DFT results

When C9H8ClNO3 in P-1 (at 1.5 GPa) is calculated with HSE06+D3, the conduction-band effective mass is 2.77 m_e. We ran GGA-PBEsol on SnMg<sub>5</sub>Se<sub>4</sub>Te<sub>2</sub> in P3m1 and found that its conduction-band effective mass is 0.86 m_e. We ran AM05 on Ge<sub>3</sub>Si<sub>3</sub>N<sub>8</sub> in R3 and found that its conduction-band effective mass is 0.37 m_e. We ran SCAN on Cs<sub>3</sub>SbO<sub>4</sub> in Imm2 and found that its conduction-band effective mass is 0.43 m_e.